When AgCd2GaSeS3 (Cm, #8) is calculated with HISS (remark: doubtful: it includes the strain energy of another functional's geometry), the energy of mixing ΔE_mix (reference states: AgCd2GaS4 and AgCd2GaSe4, both in space group I-42m) is 3.800 meV per atom.